Calculated properties

formula	space group	case	functional	result
rhombohedral Ni2PtSi4	#166	-	r²SCAN	dip position in the reflection spectrum 490 nm; R at the reflectance dip 40 %
Ni7SbAs2	I4/mmm	121Sb Mössbauer spectrum	r²SCAN	antimony isomer shift referenced to InSb 3.50 mm/s; Sb quadrupole coupling constant 1.39 mm/s; antimony electric field gradient (V_zz) -3.16 ×10²¹ V/m²; η_Q(Sb) 0.00
orthorhombic AgIn2SbTe2	#36	-	r2SCAN+rVV10	stiffness matrix element C44 11.3 GPa; stiffness matrix element C55 10.8 GPa; stiffness matrix element C66 13.2 GPa
cubic Zn13In	#226	-	r²SCAN	number of 3d electrons per zinc atom in filled states 10; DOS-weighted average of E − E_F over occupied Zn 3d states -7.96 eV; number of 5s electrons per indium atom in filled states 1.9; DOS-weighted average of E − E_F over occupied In 5s states -4.39 eV; number of 5p electrons per indium atom in filled states 2.4; DOS-weighted average of E − E_F over occupied In 5p states -3.43 eV
Sc4RuIr	P4/mmm	-	r²SCAN	CIE 1976 lightness 73; CIELAB a* 5; colour coordinate b* 8; C* value in CIELAB color space 9
hexagonal Sr2Ag3Sn6	#189	-	r²SCAN	resistivity × MFP, worst axis 36.4 ×10⁻¹⁶ Ω m²
monoclinic Na2PtRh2O6	#12	-	r²SCAN	effective mass of holes in the a direction 4.4 m0; b-axis hole effective mass 5.5 m0; m_h* (⊥ ab plane) 16 m0
La3GaN	Cmcm	-	r2SCAN+rVV10	number of 4p electrons per gallium atom in filled states 2.1; DOS-weighted average of E − E_F over occupied Ga 4p states -1.10 eV; number of 2p electrons per nitrogen atom in filled states 3.9; DOS-weighted average of E − E_F over occupied N 2p states -3.01 eV